compound	symmetry	functional	bulk modulus [GPa]
Hf3Zr3C	P1	PET-MAD-S 1.6 (machine-learned potential)	93
Hf3TiCN3	P4mm	PBEsol	269
InGa3Al2N6	C222	PET-OMAD-S+D3(BJ) (machine-learned potential)	184
RbK2Cu3AsP	No. 160	LDA	34
TiVZn4	No. 123	HSE06	112
Zr6InGa	No. 200	SevenNet-l3i5 (machine-learned potential)	87
HfSnPtS6	P3m1	rVV10	43
RuRh2Zn	No. 123	MACE-MPA-0 (machine-learned potential)	219
Ta7Pt	No. 139	HSE06	223
Zn4Bi2IBr	No. 82	PET-OMAD-S (machine-learned potential)	29
CsSnFBr2	No. 11	PBEsol	15
Rb2BaSrSb2	No. 115	PBEsol	20
AuMgBi	No. 156	PET-OMat-S (machine-learned potential)	43
PtCoSi	No. 216	MACE-MPA-0 (machine-learned potential)	182
Mg3HgS4	No. 215	PBEsol+D4	61
Zn3Se2Te	No. 156	PET-OMat-S (machine-learned potential)	50
VTa2W3	No. 123	PBEsol	262
MgZn4O5	No. 119	MACE-MPA-0 (machine-learned potential)	127
Al2ZnSnN4	No. 6	PBEsol	171
CaAl3Zn	No. 107	SevenNet-0 (machine-learned potential)	59
Sn2CGe	No. 156	PET-MAD-S 1.6 (machine-learned potential)	72
Mo6RuAlC4	P-6m2	PET-MAD-S 1.6 (machine-learned potential)	251
HfZrMoCu	No. 216	PET-OMat-S (machine-learned potential)	138
YWF6	No. 225	PBEsol	93
SrZrPt2Zn2	No. 164	HSE06	80
LiCo2IO6	No. 146	PBEsol	149
LaLuNSeF	C2/m	PET-MAD-S 1.6 (machine-learned potential)	65
TaOBr2I	No. 12	rVV10	29
LaAgZnAl2	No. 119	PBEsol	82
MgMnSn	No. 129	PET-OMat-S (machine-learned potential)	38
Ba3SrAg4P2As2	No. 8	PET-OMat-S (machine-learned potential)	48
MgAgPdZn	No. 216	PBEsol	111